First-principles data

| Compound | Space group | Case | Theory | Remark | Result |
|---|---|---|---|---|---|
| Mg2AsCl | R3m | +1.5% uniaxial strain along [0001] | PBE | - | strain energy per atom 0.346 meV atom⁻¹; applied uniaxial stress (σ > 0 for tension) 0.288 GPa |
| ScInAlN$_{3}$ | P3m1 | -0.5% biaxial strain in the (0001) plane | PBEsol | - | strain energy per atom 0.927 meV atom⁻¹; direction-averaged in-plane stress σ$_{ip}$ (positive for tension) -2.520 GPa |
| Cu2InGaS4 | I-4 | -1.5% biaxial strain in the (001) plane | MACE-MPA-0+D3(BJ) (machine-learned potential) | - | strain energy per atom 1.979 meV atom⁻¹; direction-averaged in-plane stress σ$_{ip}$ (positive for tension) -1.080 GPa |
| CsAu3Se2 | P-3m1 | -2.25% biaxial strain in the (10-10) plane, other dimensions held | r2SCAN | - | strain energy per atom 3.110 meV atom⁻¹; direction-averaged in-plane stress σ$_{ip}$ (positive for tension) -0.765 GPa |
| LuScTaNbO$_{8}$ | P2 | +1.5% biaxial strain in the (010) plane | PBEsol | - | strain energy per atom 4.958 meV atom⁻¹; direction-averaged in-plane stress σ$_{ip}$ (positive for tension) 4.662 GPa |
| Rb$_{2}$Ca$_{2}$AsSb | P4mm | +1.5% biaxial strain in the (001) plane | PBEsol+D3(BJ) | - | strain energy per atom 1.762 meV atom⁻¹; direction-averaged in-plane stress σ$_{ip}$ (positive for tension) 0.557 GPa |
| I-AuBr | I4$_{1}$/amd | +2% biaxial strain in the (110) plane, other dimensions held | LDA | doubtful: it relaxed to a cell whose proportions differ from the given one's by over 8% | strain energy per atom 4.687 meV atom⁻¹; direction-averaged in-plane stress σ$_{ip}$ (positive for tension) 1.389 GPa |
| GeSi$_{3}$O$_{8}$ | P321 | +2% biaxial strain in the (0001) plane | PBEsol | - | strain energy per atom 2.035 meV atom⁻¹; direction-averaged in-plane stress σ$_{ip}$ (positive for tension) 1.161 GPa |
| Pd$_{3}$IrPt$_{2}$Ge$_{3}$ | Pm | +1.5% biaxial strain in the (010) plane | r2SCAN | doubtful | strain energy per atom 3.917 meV atom⁻¹ |
| Li$_{5}$TaO$_{5}$ | C2/m | +0.75% uniaxial strain along [100] | PET-MAD-S 1.6 (machine-learned potential) | - | strain energy per atom 0.264 meV atom⁻¹; applied uniaxial stress (σ > 0 for tension) 1.159 GPa |
| GeBi2Te4 | - | sheet, +3% biaxial strain in its plane | PBE | - | strain energy per atom 13.00 meV atom⁻¹; average in-plane stress σ$_{2D}$ (+ tensile, − compressive) 2.756 N/m |
| Li$_{2}$TaNbO$_{6}$ | R3 | +3.6% uniaxial strain along [0001] | MACE-MPA-0 (machine-learned potential) | - | strain energy per atom 8.356 meV atom⁻¹; applied uniaxial stress (σ > 0 for tension) 7.007 GPa |
| GeSi$_{4}$ | R3m | +1% biaxial strain in the (10-10) plane | PET-OMAD-S (machine-learned potential) | - | strain energy per atom 2.198 meV atom⁻¹; direction-averaged in-plane stress σ$_{ip}$ (positive for tension) 1.682 GPa |
| MgZnO$_{2}$ | R3m | +2% biaxial strain in the (10-10) plane | PBE | - | strain energy per atom 5.465 meV atom⁻¹; direction-averaged in-plane stress σ$_{ip}$ (positive for tension) 3.652 GPa |
| CsCl-type CuZr | - | -1% uniaxial strain along [110] | EAM (force field) | - | strain energy per atom 0.893 meV atom⁻¹; applied uniaxial stress (σ > 0 for tension) -1.726 GPa |
| Ge1 O8 Sn1 Ti2 | #47 | [001] axis strained by +1.6%, remaining dimensions unchanged | HSE06 | doubtful: it includes the strain energy of another functional's geometry | strain energy per atom 5.620 meV atom⁻¹ |
| In$_{2}$Ga$_{2}$SSe$_{3}$ | - | 2D form, +4.8% biaxial strain in its plane | PBE | - | strain energy per atom 30.71 meV atom⁻¹; average in-plane stress σ$_{2D}$ (+ tensile, − compressive) 2.924 N/m |
| Hg4Se3S | P-43m | +2.4% biaxial strain in the (001) plane, other dimensions held | PBEsol | - | strain energy per atom 10.41 meV atom⁻¹; direction-averaged in-plane stress σ$_{ip}$ (positive for tension) 2.388 GPa |
| Rb$_{2}$NaBiCl$_{6}$ | P4/mmm | -1% biaxial strain in the (001) plane | PBE | - | strain energy per atom 1.463 meV atom⁻¹; direction-averaged in-plane stress σ$_{ip}$ (positive for tension) -0.601 GPa |
| WMo | R3 | -0.5% uniaxial strain along [1-100] | PET-OMat-S (machine-learned potential) | - | strain energy per atom 0.259 meV atom⁻¹; applied uniaxial stress (σ > 0 for tension) -1.118 GPa |
| MgCdSiGeO$_{6}$ | R3 | +2.25% biaxial strain in the (0001) plane | MACE-MPA-0 (machine-learned potential) | - | strain energy per atom 14.08 meV atom⁻¹; direction-averaged in-plane stress σ$_{ip}$ (positive for tension) 9.414 GPa |
| MnFeCo$_{3}$Ni$_{3}$ | P$\bar{4}$m2 | -1% biaxial strain in the (001) plane | MEAM (force field) | - | strain energy per atom 1.818 meV atom⁻¹; direction-averaged in-plane stress σ$_{ip}$ (positive for tension) -2.634 GPa |
| MoSSe | P$\bar{6}$m2 | -2.25% biaxial strain in the (0001) plane | PBE+D3(BJ) | - | strain energy per atom 15.88 meV atom⁻¹; direction-averaged in-plane stress σ$_{ip}$ (positive for tension) -6.148 GPa |
| ScInAl$_{2}$N$_{4}$ | Pm | +0.5% biaxial strain in the (100) plane | PBEsol | - | strain energy per atom 0.492 meV atom⁻¹; direction-averaged in-plane stress σ$_{ip}$ (positive for tension) 1.442 GPa |